Computed values

formula; system; theory; remark; result
Ru(0001), with a quarter layer of O in hcp hollows (2×2); "C atom (bonded to H, 2 C and Hf; one of 5 alike) of intact adsorbed HfCp(NMe2)3, coverage 0.99 per nm²"; PBEsol ΔSCF on r2SCAN+rVV10 geometries; its lab check passed, but had no case like this; C 1s binding energy (referenced to the Fermi level, calibrated to one measured line) 284.62 eV
hydroxylated α-Al2O3(0001), with 15.3 bridging OH per nm²; "C atom (in C4H10Ga; bonded to 3 H and C; one of 2 alike) of the adsorbed product of the step O-H* + GaEt3 → O-GaEt2* + C2H6, coverage 0.73 per nm²"; PBEsol ΔSCF on r2SCAN+rVV10 geometries; "its lab check passed, but had no case like this; the product may have lower forms"; C 1s XPS binding energy referred to the vacuum level of the surface before adsorption and calibrated to a single measured peak 288.75 eV